Calculations on a Cu–vacancy defect pair (Cu_Zn–V_Zn) in B4 ZnO (charge 0, spin 3/2, about C1 symmetry, nucleus: Zn with 4 O at 1.94 to 2.00 Å, 5.63 Å from the atom with the most spin) with DD-PBE0 on HSE06 geometries (remark: sensitive to the k-mesh; the isotropic part lacks core polarization) yield an isotropic hyperfine coupling constant of ⁶⁷Zn of -6.00 MHz and a ⁶⁷Zn dipolar hyperfine coupling T (A∥ = a_iso + 2T) of -0.58 MHz.
Calculations on a W–vacancy defect pair (W_In–V_Ga) in ZnGaInO4 (P2/m) (Ga and Zn ordered in rows, charge +1, spin 1/2, on the In site with 6 O at a mean 2.19 Å, about C1 symmetry, nucleus: Zn with 4 O at 1.94 to 2.00 Å, 1.97 Å from the atom with the most spin) with HSE06 hybrid DFT (remark: not fully relaxed; the isotropic part lacks core polarization) yield an isotropic hyperfine coupling constant of ⁶⁷Zn of -17.3 MHz and a ⁶⁷Zn dipolar hyperfine coupling T (A∥ = a_iso + 2T) of -1.95 MHz.